LAK on r²SCAN geometries run on glassy Ga₂O₃, Ga atom (bonded to 5 O; 3.86 Å from the defect) at interstitial H (charge -1; as H on metal; nearest metals Ga at 1.5 Å, Ga at 2.7 Å, Ga at 2.9 Å, Ga at 3.1 Å and Ga at 3.4 Å) (remark: such values missed their lab check; a learned potential made the glass; usually not the lowest form at this charge) finished: C_Q(⁷¹Ga) = -10.6 MHz